Calculated properties

| Formula | Symmetry | Theory | Position of the strongest infrared absorption band [cm-1] | Absolute infrared intensity of the most intense band [km/mol] | ΣI_IR [km/mol] | Highest infrared-active longitudinal optical mode frequency [cm-1] |
|---|---|---|---|---|---|---|
| Y4OsBr4 | C2/c | r2SCAN+rVV10 and r2SCAN | 142 | 605 | 1838 | 212 |
| CoGeO3 | C2/c, monoclinic | r2SCAN+U and HSE06 | 727 | 556 | 2849 | 861 |
| Sr3CrTi2O9 | C2/m, monoclinic | r2SCAN+U and HSE06 | 63 | 8311 | 31212 | 838 |
| La2ZnNiO6 | R-3, rhombohedral | r2SCAN+U | 597 | 1905 | 8096 | 656 |
| CsAsF4 | P21 | r2SCAN | 365 | 387 | 1307 | 652 |
| SrPtIrO6 | P312, trigonal | r2SCAN and HSE06 | 526 | 3560 | 7020 | 672 |
| SrZnOSe | P63mc, hexagonal | r2SCAN | 327 | 690 | 1621 | 603 |
| Na2ZnAlF7 weberite | - | r2SCAN | 615 | 472 | 2642 | 711 |
| rhombohedral Bi2Se3 | R-3m, rhombohedral | r2SCAN+rVV10 and r2SCAN | 77 | 2081 | 2390 | 180 |
| K2CoV2O7 | P-421m, tetragonal | r2SCAN+U and HSE06 | 760 | 3028 | 7565 | 987 |
| MgNiO3 | R-3, rhombohedral | r2SCAN+U | 640 | 815 | 2591 | 709 |
| CuMg2GaS4 | I-42m, tetragonal | r2SCAN | 355 | 840 | 2510 | 424 |
| Ba3CrTa2O9 | C2/m, monoclinic | r2SCAN+U and HSE06 | 219 | 2752 | 16972 | 817 |
| CaC2O4 | Pmna, orthorhombic | r2SCAN | 1631 | 1293 | 4114 | 1735 |
| LiVSi2O6 | C2/c | r2SCAN+U and HSE06 | 885 | 1535 | 8783 | 1185 |
| 6H-A phase of Ba3NiSb2O9 | - | r2SCAN+U and HSE06 | 656 | 2256 | 9716 | 740 |
| monoclinic SrC2 | - | r2SCAN | 210 | 280 | 832 | 355 |
| NbPtGa | F-43m, cubic | r2SCAN | 213 | 908 | 923 | 240 |
| RhSeF | P3m1 | r2SCAN+rVV10 and r2SCAN | 213 | 704 | 845 | 365 |
| LiBrO4·3H2O | P63mc, hexagonal | r2SCAN+rVV10 and r2SCAN | 3676 | 3499 | 8627 | 3714 |
| BaNb2O6 | Pbam, orthorhombic | r2SCAN | 138 | 3207 | 15889 | 845 |
| RbAsO2 | Pbcm, orthorhombic | r2SCAN | 487 | 543 | 1876 | 856 |
| CuAuGa2O4 | P-6m2, hexagonal | r2SCAN | 382 | 2109 | 4516 | 757 |
| RbFe(HPO3)2 | P63mc | r2SCAN+U and HSE06 | 1041 | 2756 | 8548 | 2560 |
| Er2CdS4 | Fd-3m | r2SCAN | 188 | 1950 | 2966 | 325 |
| C7H3N2NaO6 | P3121, trigonal | r2SCAN+rVV10 and r2SCAN | 1641 | 597 | 5386 | 3246 |
| K2ZnBr4 | P21, monoclinic | r2SCAN+rVV10 and r2SCAN | 221 | 87.7 | 525 | 240 |
| Cs2NiO2 | I4/mmm, tetragonal | r2SCAN+U+rVV10 and HSE06 | 837 | 792 | 1305 | 891 |
| SrNiTeO6 | P312, trigonal | r2SCAN+U | 527 | 2457 | 4574 | 718 |
| AgInSeS | I212121, orthorhombic | r2SCAN+rVV10 and r2SCAN | 308 | 154 | 855 | 331 |
| Sr2SnO4 | P42/ncm, tetragonal | r2SCAN | 253 | 714 | 4664 | 735 |
| Na2MgGeO4 | Pc, monoclinic | r2SCAN | 738 | 476 | 3265 | 816 |